DFT results

Compound; Case; Method; Remark; Electronic energy of reaction [eV]; Gibbs free energy change at 200 °C for gaseous reactants and products each at 1 bar [eV]; Gibbs free energy change at 300 °C for gaseous reactants and products each at 1 bar [eV]; Gibbs free energy change at 400 °C for gaseous reactants and products each at 1 bar [eV]
reaction Cu(P(CH3)3)Cp(g) + 1/2 HCOOH(g) → Cu(s) + CpH(g) + P(CH3)3(g) + 1/2 CO2(g); -; r²SCAN+rVV10//rev-vdW-DF2; this method missed its lab check, putting depositions too far uphill; -0.28; -0.94; -1.06; -1.18
reaction Ru(chd)(CO)3(g) + 1/3 O3(g) → Ru(s) + C6H6(g) + 3 CO(g) + H2O(g); chd: 1,3-cyclohexadiene; r²SCAN+rVV10//rev-vdW-DF2; this method missed its lab check, putting depositions too far uphill; -0.19; -2.92; -3.44; -3.96